Computed values

Calculations on a Ga atom (bonded to 4 O; 3.64 Å from the defect) at interstitial H (charge -1; as H on metal; nearest metals Zn at 1.8 Å, In at 1.8 Å, Ga at 2.6 Å, Zn at 2.9 Å and Zn at 3.0 Å) in amorphous In-Ga-Zn oxide (In:Ga:Zn = 1:3:2) with HSE06 on r2SCAN geometries (remark: such values missed their lab check; a learned potential made the glass; usually not the lowest form at this charge) yield a ⁷¹Ga NMR quadrupolar coupling parameter C_Q of 16.0 MHz.

With HSE06 on r2SCAN geometries, we obtain for a Ga atom (bonded to 5 O; 3.68 Å from the defect) at an O vacancy holding two H (charge 0; as two H on metals; the missing O was bonded to 3 Zn; nearest metals Zn at 1.6 Å, Zn at 2.1 Å, Zn at 2.3 Å, Zn at 3.1 Å and In at 3.7 Å) in melt-quenched amorphous InGaZnO₄ (quench rate 270 K/ps) (remark: such values missed their lab check; a learned potential made the glass) a ⁷¹Ga NMR quadrupolar coupling parameter C_Q of 25.9 MHz.

Calculations on a Ga atom (bonded to 5 O; 3.58 Å from the defect) at interstitial H (charge -1; as H on metal; nearest metals Ga at 1.5 Å, Ga at 1.9 Å, Ga at 2.9 Å, Ga at 3.2 Å and Ga at 3.3 Å) in Ga₂O₃ in the amorphous phase with HSE06 on r2SCAN geometries (remark: such values missed their lab check; a learned potential made the glass; usually not the lowest form at this charge) yield a ⁷¹Ga NMR quadrupolar coupling parameter C_Q of 14.5 MHz.

Calculations on a Ga atom (bonded to 4 O at 1.81 to 1.92 Å) in amorphous In-Ga-Zn oxide (In:Ga:Zn = 4:2:3) (defect-free, quenched sample 5) with r²SCAN (remark: such values missed their lab check; a learned potential made the glass) yield a ⁷¹Ga NMR quadrupolar coupling parameter C_Q of -19.5 MHz and a ηQ of 0.47.

Calculations on a Ga atom (bonded to 5 O; to 4 O without the defect; 3.95 Å from the defect) at interstitial H (charge -1; as a hydroxyl; nearest metals Ga at 2.3 Å, In at 2.4 Å, Ga at 2.6 Å, Zn at 2.6 Å and In at 2.6 Å) in amorphous phase of In-Ga-Zn-O with 1:2:1 cation stoichiometry with LAK on r2SCAN geometries (remark: such values missed their lab check; a learned potential made the glass; metals trap two of the electrons, and in HSE06 such forms are almost never as stable as charge +1; includes a lasting rearrangement of the glass) yield a ⁷¹Ga NMR quadrupolar coupling parameter C_Q of -20.4 MHz.

With r²SCAN, we obtain for a Ga atom (bonded to 4 O; 3.56 Å from the defect) at interstitial H (charge +1; as a hydroxyl; nearest metals Ga at 2.5 Å, Ga at 2.5 Å, Ga at 2.7 Å, Ga at 3.3 Å and Ga at 3.5 Å) in amorphous In-Ga oxide (In:Ga = 1:2) (remark: such values missed their lab check; a learned potential made the glass) a ⁷¹Ga NMR quadrupolar coupling parameter C_Q of -11.3 MHz and a ηQ of 0.41.

Calculations on a Ga atom (bonded to 4 O; 3.60 Å from the defect) at an O vacancy holding one H (charge +1; as H on metal; the missing O was bonded to 1 In and 3 Zn; nearest metals Zn at 1.8 Å, In at 2.1 Å, Zn at 2.3 Å, Zn at 2.5 Å and Zn at 3.6 Å) in amorphous phase of In-Ga-Zn-O with 1:1:2 cation stoichiometry with HSE06 on r2SCAN geometries (remark: such values missed their lab check; a learned potential made the glass; the sign means little, as η is near 1) yield a ⁷¹Ga NMR quadrupolar coupling parameter C_Q of -17.9 MHz.